intermetallic WMoRuPt (Ama2) by r2SCAN+SOC -> formation energy from the elements 0.00 eV/atom
CaCu₂SiAs (I4mm) by PET-OMat-S (machine-learned potential) -> formation energy from the elements -0.48 eV/atom
ZrV2N (P4/nmm) by PET-OMAD-S (machine-learned potential) -> formation energy from the elements -0.96 eV/atom
LaRhAsF (P4/nmm) by r2SCAN+SOC (remark: doubtful: it includes the strain energy of another functional's geometry) -> formation energy from the elements -2.24 eV/atom
intermetallic La₂AgCu (Amm2) by SG4 -> formation energy from the elements -0.14 eV/atom
MgPb₂SnTeS₃ (Pm) by r2SCAN+rVV10 -> formation energy from the elements -0.76 eV/atom
LiHg₂TlSe₂O₂ (C2) by HSE06 -> formation energy from the elements -0.53 eV/atom
barium tin telluride BaSn₂Te₃ (P3̄m1) by r2SCAN -> formation energy from the elements -0.82 eV/atom
CaBiO₂I (Cmcm) by PBEsol -> formation energy from the elements -1.94 eV/atom
platinum indium nitride Pt₆In₂N (Fm3̄m) by SOGGA -> formation energy from the elements 0.04 eV/atom
ordered W₀.₅Mo₀.₅Ru (Pmmm) by LAK -> formation energy from the elements 0.10 eV/atom
TiSi (Cmcm) by PET-MAD-S 1.6 (machine-learned potential) -> formation energy from the elements -0.80 eV/atom [observed: TiSi (Pnma): formation enthalpy = -159 kJ/mol]
ordered Ba₀.₅Sr₀.₅TeO₃ (R3̄) by r2SCAN -> formation energy from the elements -1.99 eV/atom
cadmium mercury sulfide CdHg₆S₇ (R3m) by SevenNet-0 (machine-learned potential) -> formation energy from the elements -0.20 eV/atom
Cu₂HgSnS₂Te₂ (C2) by PBEsol -> formation energy from the elements -0.21 eV/atom
calcium zinc gallium silicide CaZn₂GaSi (I4̄m2) by SevenNet-0 (machine-learned potential) -> formation energy from the elements -0.29 eV/atom
ordered Sc₀.₂₅In₀.₂₅Al₀.₂₅Ga₀.₂₅N (Cm) by PBEsol -> formation energy from the elements -0.75 eV/atom
rubidium potassium silver antimonide RbKAgSb (Ama2) by PBEsol -> formation energy from the elements -0.36 eV/atom
indium aluminum antimonide In₂Al₅Sb₇ (R3m) by AM05 (remark: doubtful: it includes the strain energy of another functional's geometry) -> formation energy from the elements -0.07 eV/atom
ordered Rb₀.₅K₀.₅BrF (Cmcm) by PBEsol -> formation energy from the elements -1.89 eV/atom
HfZrSn2As2 (P4mm) by vdW-DF-cx -> formation energy from the elements -0.56 eV/atom
cesium calcium manganese bromide Cs₂CaMnBr₆ (P3̄m1) by HSE06 -> formation energy from the elements -1.92 eV/atom
Zn₅CdS₄Te₂ (Cm) by r2SCAN -> formation energy from the elements -0.78 eV/atom
SnGeSe4 (P-42c) by PET-MAD-S 1.6 (machine-learned potential) -> formation energy from the elements -0.34 eV/atom